Simulation summary

Within hybrid DFT (HSE06), InGa3S2Te4 (space group P1) (remark: doubtful: it includes the strain energy of another functional's geometry) is found to have a mixing enthalpy with respect to Cc Ga$_{2}$STe$_{2}$ and Cc In$_{2}$STe$_{2}$ of 3.183 meV atom⁻¹.
ordered In$_{1.5}$Ga$_{0.5}$STe$_{2}$ (space group P1) was studied in DFT-LDA (remark: doubtful: it includes the strain energy of another functional's geometry), where its mixing enthalpy with respect to Cc Ga$_{2}$STe$_{2}$ and Cc In$_{2}$STe$_{2}$ equals 2.558 meV atom⁻¹.